Simulation summary

Within r2SCAN meta-GGA, Ta2Ti3Nb4 (space group Fmmm) (remark: doubtful: the cell and its end members may not have kept one structure) is found to have an excess enthalpy over a mechanical mixture of Fmmm Ta5Nb4 and Fmmm Ti5Nb4 of 27.77 meV/atom.